First-principles data

| crystal | case | theory | remark | E_vac − E_CBM [eV] |
|---|---|---|---|---|
| Mo1 S4 Te2 W2 | neutral molybdenum antisite on the tellurium site (Mo_Te) (next to 1 Mo and 2 W) in a sheet, 27-atom supercell | r²SCAN | doubtful | 3.5 |